First-principles data

We ran HSE06 on BeAl2GeO6 (No. 62) (spin polarization neglected) and found that its ΔHf is -2.7 eV per atom.